We ran HSE06 trap levels in a Markov noise model with charge-sheet steps on threefold N beside Nb in HfO2, 2 nm on 1.3 nm of SiO2 and found that its log₁₀ of the random telegraph signal (RTS) noise in µV is 1.96.